DFT results

LiV2O5F (Cm) / r2SCAN+U (remark: the crystal is unstable) / anodic limit vs. Li: 3.75 V / reduction potential vs. Li: 3.94 V